| Formula | Space group | Case | Functional | Result |
|---|---|---|---|---|
| Sr3Ca3Au4 | Amm2 | (001)-oriented surface, Sr-terminated, with Sr2Au2 beneath and, on the other side, Au-terminated, with 2 Ca beneath | DFT (r2SCAN) | mean surface excess energy per unit area 0.64 J/m²; mean direction-averaged surface stress (tensile positive) 0.7 N/m |
| Cd4Te3Se | R3m | H_i | r2SCAN+rVV10 with HSE06 band edges | charge-state transition level (1+/1-) referenced to the VBM 0.97 eV; charge-state transition level (1+/1-) under the CBM 0.22 eV |